DFT results

crystal  symmetry  system  theory  remark  result
the gas-phase dissociation W(CO)2(N2) → W(CO)2 + N2  -  -  PBE0-D3(BJ)//ωB97X-D3(BJ)  not checked against measurements  bond dissociation energy at 0 K 1.51 eV
monoclinic zirconium dioxide  P21/c, monoclinic  Cl_O–H_i pair, charge 0, on the O site with 3 Zr at 2.05 to 2.16 Å, atom: Zr with 6 O at 2.05 to 2.35 Å, 1 H at 2.14 Å and 1 Cl at 2.77 Å, 2.1 Å from the defect  HSE06 ΔSCF on r2SCAN geometries  such values missed their lab check, which had only other elements  Zr 3d core-level shift (CLS) referenced to the ideal bulk crystal 0.17 eV
interfacial N in the Ru(0001)/Ti-TiN(111) coincidence interface (Ti-terminated TiN)  -  A = 1.01 nm² per solute, coincidence lattice of 16:13 surface meshes, azimuthal rotation 13.9°, TiN strained by 0.3% and 0.3%  RPBE  the same calculation in r2SCAN missed its lab check; an idealized interface, with no sites tried inside the TiN; the conductor would break within itself first  Rice-Wang change in work of separation per solute atom, solute on the TiN fracture surface (negative if embrittling) -1.59 eV
N_O defect in amorphous InGaZnO4 with a low mass density of 5.24 g cm⁻³  -  charge state -1, nitride ion, bond lengths N–Ga 1.89 Å and N–In 2.18, 2.19 and 2.23 Å  r²SCAN  a learned potential made the glass  highest harmonic vibrational frequency of the defect atoms (host fixed) 653 1/cm; net charge on that N (Bader partitioning) -1.56 e
loss of one Cl atom from adsorbed AlH(CH3)Cl to the surface, forming AlH(CH3)* and Cl*, on Al-terminated CuAl2(001) (θ phase)  -  -  harmonic transition-state theory on optB88-vdW//rev-vdW-DF2  the same calculation in rev-vdW-DF2 missed its lab check on barriers  log10 of the rate constant of the forward reaction in s⁻¹ at 200 °C 10.7; log10 of the rate constant of the forward reaction in s⁻¹ at 300 °C 11.1; log10 of the rate constant of the forward reaction in s⁻¹ at 400 °C 11.4; log10 of the reverse rate coefficient in s⁻¹ per surface site at 300 °C, for unit coverages of the reacting species 11.2; common logarithm of the reaction probability per molecule striking the surface from the gas at 300 °C 0.0
one Sb atom on substrate-free monolayer 1H-MoSe2 with a Mo-centred vacancy including three of its first-shell Se atoms (cut from the top face)  -  at the transition state for crossing the sheet  r2SCAN+rVV10  -  structural deformation energy of the sheet 1.74 eV
CHF3 on free-standing graphene  -  not dissociated, surface concentration 0.77E14 cm-2  RPBE-D3//r2SCAN+rVV10  not checked against measurements  energy of adsorption, negative when adsorption is favorable -0.15 eV
the reaction Al(N(CH3)3)* → Al* + N(CH3)3* on Ru(0001)  -  -  r2SCAN+rVV10//rev-vdW-DF2  the same calculation in rev-vdW-DF2 missed its lab check  energy barrier for the surface reaction from the adsorbed initial state 1.29 eV